Computed values

Crystal  System  Method  Remark  Result
amorphous In-Ga-Zn-O (In:Ga:Zn = 5:1:3)  O atom (bonded to 2 In and 1 Zn at 1.95 to 2.12 Å), defect-free, quenched sample 6  DFT-r2SCAN  such values missed their lab check; a learned potential made the glass  ¹⁷O QCC (C_Q) 4.57 MHz; asymmetry parameter of the nuclear quadrupole interaction 0.53
amorphous In-Ga-Zn-O (In:Ga:Zn = 10:1:1)  O atom (bonded to 3 In and 1 Ga; 2.75 Å from the defect) at an O vacancy with one H 2.6 Å away (charge -1; as H on metal; the missing O was bonded to 3 In; the metals nearest to the vacant site are In at 1.9 Å, In at 2.2 Å, In at 2.3 Å, In at 2.9 Å and Zn at 3.2 Å)  HSE06 on r2SCAN geometries  such values missed their lab check; a learned potential made the glass; it may ionize in a larger cell; metals trap two of the electrons, and in HSE06 such forms are almost never as stable as charge +1  ¹⁷O QCC (C_Q) 3.30 MHz
amorphous In-Zn-O with In:Zn = 1:5  O atom (bonded to 4 Zn; 3.76 Å from the defect) at interstitial H (charge +1; as a hydroxyl; nearest metals Zn at 2.3 Å, Zn at 2.4 Å, In at 2.5 Å, In at 2.7 Å and Zn at 2.9 Å)  LAK on r2SCAN geometries  such values missed their lab check; a learned potential made the glass  ¹⁷O QCC (C_Q) -1.82 MHz
amorphous Ga-Zn-O with Ga:Zn = 1:1  O atom (bonded to 1 Ga and 2 Zn; 3.99 Å from the defect) at an O vacancy holding one H (charge +1; as H on metal; the missing O was bonded to 2 Ga and 1 Zn; nearest metals Ga at 1.8 Å, Ga at 1.9 Å, Zn at 2.6 Å, Zn at 2.9 Å and Ga at 3.3 Å)  DFT-r2SCAN  such values missed their lab check; a learned potential made the glass  ¹⁷O QCC (C_Q) 5.06 MHz; asymmetry parameter of the nuclear quadrupole interaction 0.53
amorphous In-Ga-O with In:Ga = 1:5  O atom (bonded to 1 In and 2 Ga; 2.85 Å from the defect) at an O vacancy holding one H (charge -1; as H on metal; the missing O was bonded to 1 In and 2 Ga; nearest metals In at 1.9 Å, Ga at 2.0 Å, Ga at 2.8 Å, Ga at 3.5 Å and Ga at 3.6 Å)  DFT-r2SCAN  such values missed their lab check; a learned potential made the glass; it may ionize in a larger cell; metals trap two of the electrons, and in HSE06 such forms are almost never as stable as charge +1  ¹⁷O QCC (C_Q) 4.71 MHz; asymmetry parameter of the nuclear quadrupole interaction 0.17
amorphous Ga-Zn-O with Ga:Zn = 2:1  O atom (bonded to 4 Ga; 2.57 Å from the defect) at interstitial H (charge -1; as H on metal; nearest metals Ga at 1.7 Å, Ga at 1.8 Å, Zn at 2.7 Å, Zn at 3.0 Å and Ga at 3.1 Å)  LAK on r2SCAN geometries  such values missed their lab check; a learned potential made the glass; usually not the lowest form at this charge  ¹⁷O QCC (C_Q) 2.89 MHz
amorphous Ga-Zn-O with Ga:Zn = 5:1  O atom (bonded to 3 Ga at 1.84 to 1.97 Å), defect-free, quenched sample 7  HSE06 on r2SCAN geometries  such values missed their lab check; a learned potential made the glass  ¹⁷O QCC (C_Q) 6.20 MHz
amorphous In-Ga-Zn-O (In:Ga:Zn = 1:4:1)  O atom (bonded to 3 Ga and 1 Zn at 1.85 to 2.24 Å), defect-free, quenched sample 6  DFT-r2SCAN  such values missed their lab check; a learned potential made the glass  ¹⁷O QCC (C_Q) -4.42 MHz; asymmetry parameter of the nuclear quadrupole interaction 0.31
amorphous In-Ga-Zn oxide (In:Ga:Zn = 1:3:2)  O atom (bonded to 1 In, 1 Ga and 2 Zn; 3.12 Å from the defect) at an O vacancy (charge 0; the missing O was bonded to 1 In and 2 Ga; nearest metals Ga at 1.6 Å, Ga at 1.8 Å, In at 2.5 Å, Ga at 3.0 Å and Zn at 3.2 Å)  HSE06 on r2SCAN geometries  such values missed their lab check; a learned potential made the glass  ¹⁷O QCC (C_Q) 2.93 MHz
amorphous In-Zn oxide (In:Zn = 5:1)  O atom (bonded to 3 In; 3.98 Å from the defect) at interstitial H (charge -1; as a hydroxyl; nearest metals Zn at 2.5 Å, In at 2.6 Å, In at 2.6 Å, In at 2.7 Å and In at 3.1 Å)  HSE06 on r2SCAN geometries  such values missed their lab check; a learned potential made the glass; it may ionize in a larger cell; metals trap two of the electrons, and in HSE06 such forms are almost never as stable as charge +1; includes a lasting rearrangement of the glass  ¹⁷O QCC (C_Q) 5.56 MHz
am-Ga2O3  O atom (bonded to 3 Ga; 2.19 Å from the defect) at an O vacancy with one H 2.5 Å away (charge -1; as H on metal; the missing O was bonded to 3 Ga; the metals nearest to the vacant site are Ga at 1.1 Å, Ga at 1.6 Å, Ga at 2.5 Å, Ga at 3.1 Å and Ga at 3.4 Å)  HSE06 on r2SCAN geometries  such values missed their lab check; a learned potential made the glass; metals trap two of the electrons  ¹⁷O QCC (C_Q) 6.90 MHz
amorphous In-Ga-Zn oxide (In:Ga:Zn = 2:3:1)  O atom (bonded to 3 Ga; 2.97 Å from the defect) at an O vacancy (charge 0; the missing O was bonded to 2 In and 2 Ga; nearest metals Ga at 1.6 Å, In at 2.0 Å, In at 2.2 Å, Ga at 2.2 Å and Zn at 3.5 Å)  LAK on r2SCAN geometries  such values missed their lab check; a learned potential made the glass  ¹⁷O QCC (C_Q) 4.40 MHz
amorphous In-Ga-Zn-O (In:Ga:Zn = 2:1:3)  O atom (bonded to 3 In and 1 Zn; 2.28 Å from the defect) at an O vacancy (charge +2; the missing O was bonded to 2 In and 2 Zn; nearest metals Zn at 1.8 Å, In at 2.6 Å, Zn at 2.6 Å, In at 2.7 Å and In at 3.4 Å)  LAK on r2SCAN geometries  such values missed their lab check; a learned potential made the glass; includes a lasting rearrangement of the glass  ¹⁷O QCC (C_Q) 1.99 MHz
amorphous In-Zn-O with In:Zn = 1:1  O atom (bonded to 2 In and 2 Zn; 2.97 Å from the defect) at an O vacancy holding one H (charge +1; as H on metal; the missing O was bonded to 2 In and 2 Zn; nearest metals Zn at 1.9 Å, In at 2.1 Å, In at 2.2 Å, Zn at 2.3 Å and Zn at 3.0 Å)  DFT-r2SCAN  such values missed their lab check; a learned potential made the glass  ¹⁷O QCC (C_Q) -1.71 MHz; asymmetry parameter of the nuclear quadrupole interaction 0.61
amorphous In-Ga-Zn-O (In:Ga:Zn = 1:1:2)  O atom (bonded to 1 Ga and 3 Zn at 1.87 to 2.02 Å), defect-free, quenched sample 8  HSE06 on r2SCAN geometries  such values missed their lab check; a learned potential made the glass  ¹⁷O QCC (C_Q) -1.82 MHz
amorphous In-Zn-O with In:Zn = 1:3  O atom (bonded to 4 Zn; 3.56 Å from the defect) at interstitial H (charge +1; as a hydroxyl; nearest metals Zn at 2.3 Å, Zn at 2.4 Å, Zn at 2.5 Å, Zn at 2.8 Å and In at 3.3 Å)  HSE06 on r2SCAN geometries  such values missed their lab check; a learned potential made the glass; includes a lasting rearrangement of the glass  ¹⁷O QCC (C_Q) 1.76 MHz
amorphous In-Ga-Zn oxide (In:Ga:Zn = 2:1:1)  O atom (bonded to 1 In, 1 Ga and 2 Zn; 3.37 Å from the defect) at an O vacancy holding one H (charge -1; as H on metal; the missing O was bonded to 1 In, 1 Ga and 1 Zn; nearest metals Zn at 1.5 Å, Ga at 1.8 Å, In at 2.0 Å, Ga at 2.7 Å and Zn at 3.5 Å)  DFT-r2SCAN  such values missed their lab check; a learned potential made the glass; the structure isn't a minimum in HSE06; it may ionize in a larger cell; metals trap two of the electrons, and in HSE06 such forms are almost never as stable as charge +1  ¹⁷O QCC (C_Q) -2.52 MHz; asymmetry parameter of the nuclear quadrupole interaction 0.50
amorphous In-Ga-O with In:Ga = 2:1  O atom (bonded to 2 In and 1 Ga; 2.98 Å from the defect) at interstitial H (charge +1; as a hydroxyl; nearest metals In at 2.6 Å, In at 2.6 Å, In at 2.8 Å, Ga at 2.8 Å and Ga at 3.0 Å)  DFT-r2SCAN  such values missed their lab check; a learned potential made the glass  ¹⁷O QCC (C_Q) 4.41 MHz; asymmetry parameter of the nuclear quadrupole interaction 0.45
amorphous In-Ga-O with In:Ga = 1:1  O atom (bonded to 1 In and 3 Ga at 1.97 to 2.51 Å), defect-free, quenched sample 8  HSE06 on r2SCAN geometries  such values missed their lab check; a learned potential made the glass  ¹⁷O QCC (C_Q) 4.10 MHz
amorphous In-Ga-Zn-O (In:Ga:Zn = 1:1:4)  O atom (bonded to 1 Ga and 2 Zn; to 1 Ga and 3 Zn without the defect; 2.63 Å from the defect) at interstitial H (charge -1; as a hydroxyl; nearest metals Ga at 2.4 Å, Ga at 2.6 Å, Ga at 2.6 Å, Zn at 2.7 Å and Zn at 2.8 Å)  LAK on r2SCAN geometries  such values missed their lab check; a learned potential made the glass; it may ionize in a larger cell; metals trap two of the electrons, and in HSE06 such forms are almost never as stable as charge +1; includes a lasting rearrangement of the glass  ¹⁷O QCC (C_Q) 3.59 MHz
amorphous In-Ga-Zn-O (In:Ga:Zn = 1:3:6)  O atom (bonded to 1 Ga and 2 Zn; 2.86 Å from the defect) at an O vacancy (charge +2; the missing O was bonded to 1 Ga and 3 Zn; nearest metals Zn at 2.3 Å, Zn at 2.5 Å, Zn at 2.6 Å, Ga at 2.8 Å and Zn at 3.2 Å)  LAK on r2SCAN geometries  such values missed their lab check; a learned potential made the glass; includes a lasting rearrangement of the glass  ¹⁷O QCC (C_Q) 4.13 MHz
amorphous In-Ga-O with In:Ga = 1:2  O atom (bonded to 1 In and 2 Ga; 2.66 Å from the defect) at an O vacancy (charge +2; the missing O was bonded to 3 Ga; nearest metals Ga at 2.1 Å, Ga at 2.4 Å, Ga at 2.5 Å, In at 3.2 Å and Ga at 3.3 Å)  DFT-r2SCAN  such values missed their lab check; a learned potential made the glass  ¹⁷O QCC (C_Q) 5.42 MHz; asymmetry parameter of the nuclear quadrupole interaction 0.43
amorphous In-Ga-Zn oxide (In:Ga:Zn = 4:1:1)  O atom (bonded to 3 In; 3.42 Å from the defect) at interstitial H (charge +1; as a hydroxyl; nearest metals Zn at 2.5 Å, In at 2.6 Å, In at 2.6 Å, In at 3.3 Å and Zn at 3.4 Å)  DFT-r2SCAN  such values missed their lab check; a learned potential made the glass  ¹⁷O QCC (C_Q) 3.76 MHz; asymmetry parameter of the nuclear quadrupole interaction 0.51
amorphous In-Ga-Zn-O (In:Ga:Zn = 3:2:1)  O atom (bonded to 3 In at 2.08 to 2.15 Å), defect-free, quenched sample 6  DFT-r2SCAN  such values missed their lab check; a learned potential made the glass  ¹⁷O QCC (C_Q) 5.03 MHz; asymmetry parameter of the nuclear quadrupole interaction 0.34